When ZnPtAs (space group F-43m) is calculated with DFT (r2SCAN), the mass density is 10.53 g cm⁻³, the avg. NN distance r<sub>NN</sub> is 2.580 angstrom, the a is 5.959 angstrom and the average Zn-site bond length (4 nearest neighbors) is 2.580 angstrom. When Ti2HgI2Br2 (space group C2/m) is calculated with DFT (PBEsol) (remark: doubtful: the gap is so narrow that the bands may be inverted), the effective mass of electrons is 0.99 m_e.